DFT results

1. PbPd₆Te (Fm3̄m, cubic), (111)-oriented surface: RPBE ΔE_H (RPBE) -0.31 eV
2. La₃PbSb₄Se₄S₈ (P1, triclinic), (100)-oriented surface: RPBE (remark: relaxed again to a volume 10% larger than its try's) ΔE_H (RPBE) -0.26 eV
3. Ga₃₈As₃₃ (P31m, trigonal), (101̄0)-oriented surface: RPBE (remark: relaxed again to a volume 9% larger than its try's) ΔE_H (RPBE) -0.12 eV
4. Chevrel-phase Mo₆KS₈, (101̄1)-oriented surface: RPBE ΔE_H (RPBE) 0.24 eV
5. Nb₄Sr₃O₁₂ (Pnma, orthorhombic), (100)-oriented surface: RPBE ΔE_H (RPBE) -0.66 eV
6. Cu₂ThAs₂ (P3̄m1, trigonal), (011̄1)-oriented surface, slab: large: RPBE ΔE_H (RPBE) 0.93 eV
7. In₅Rh₄Li (Cmmm, orthorhombic), (100)-oriented surface: RPBE ΔE_H (RPBE) -0.24 eV
8. ScNi₂LiO₄ (Cmmm, orthorhombic), (021)-oriented surface: RPBE ΔE_H (RPBE) -0.01 eV
9. Zr₄HfMgN₆ (R3̄m, rhombohedral), (101̄4)-oriented surface: RPBE ΔE_H (RPBE) -0.85 eV
10. ScPtGe (Pnma), (101) surface: RPBE ΔE_H (RPBE) -0.27 eV, RPBE adsorption energy of CH₃ 0.73 eV, difference in adsorption energy (H minus CH₃) calculated with the RPBE functional -0.99 eV
11. Nb₂TiO₃ (P4/mmm, tetragonal), (100)-oriented surface, slab: large: RPBE ΔE_H (RPBE) -0.39 eV
12. Ta2V4O9 (P-3c1), (01-12) surface: RPBE ΔE_H (RPBE) -0.51 eV
13. Ni₃SbAs (P6̄m2, hexagonal), (0001)-oriented surface: RPBE ΔE_H (RPBE) -0.05 eV, ΔE_O (RPBE) 1.12 eV, DFT-RPBE ΔΔE_ads(H − O) -1.18 eV
14. PdHf2Te2 (I4/mmm), (001) surface, slab: large: RPBE ΔE_H (RPBE) -0.03 eV, RPBE adsorption energy of OOH 4.21 eV, difference in adsorption energy (H minus OOH) calculated with the RPBE functional -4.25 eV
15. PdSiTe (P2₁3, cubic), (100)-oriented surface: RPBE ΔE_H (RPBE) -0.15 eV
16. TlHf₂₁C₁₄Sb₁₃N (R3, rhombohedral), (0001)-oriented surface, slab: large: RPBE ΔE_H (RPBE) -0.83 eV, RPBE adsorption energy of OH 0.84 eV, difference in adsorption energy (H minus OH) calculated with the RPBE functional -1.66 eV